First-principles data

ClI₃K₂ (P1̄)
functional: DFT (PBEsol)
remark: doubtful: the cell and its end members may not have kept one structure
energy relative to the composition-weighted average of KCl₂ and KI₂ in their C2/m forms: 16.45 meV per atom